compound & symmetry & system & method & remark & result \\
\hline
triclinic Mg3ZnCd6S2Te8 & P1 & - & PBEsol & doubtful: it relaxed to a cell whose proportions differ from the given one's by over 8% & hole effective mass m_h* harmonically averaged over directions 0.441 m₀; mixing energy relative to Mg2Cd3STe4 and Zn2Cd3STe4 in the Imm2 structure 1.240 meV/atom \\
monoclinic Y2Sc6AlGaN10 & C2 & - & PBEsol & doubtful: the gap is so narrow that the bands may be inverted & hole effective mass m_h* harmonically averaged over directions 0.400 m₀ \\
tetragonal ZrSnO4 & I4_1md & - & PBEsol & - & hole effective mass m_h* harmonically averaged over directions 1.763 m₀; mixing energy relative to SnO2 and ZrO2 in the P42/mnm structure 36.59 meV/atom \\
tetragonal K5AuO2Te & P4/mmm & - & PBEsol & - & hole effective mass m_h* harmonically averaged over directions 1.840 m₀; Voigt–Reuss–Hill shear modulus 11.79 GPa; VRH Young's modulus 30.49 GPa; C11 44.85 GPa; C12 8.55 GPa; C13 14.78 GPa \\
monoclinic Al2PN & Cm & - & PBEsol+D3 & doubtful & hole effective mass m_h* harmonically averaged over directions 0.664 m₀ \\
monoclinic Mg2NiBr6 & C2/m & nanosheet, 1 layer & r2SCAN+D3(BJ) & - & hole effective mass m_h* harmonically averaged over directions 0.867 m₀; highest spin moment of any atom 1.553 Bohr magnetons \\
MgPb2S2Se & P3m1 & - & r2SCAN+rVV10 & - & hole effective mass m_h* harmonically averaged over directions 0.232 m₀ \\
monoclinic In4Se3S & Pm & - & N12 & - & hole effective mass m_h* harmonically averaged over directions 0.229 m₀ \\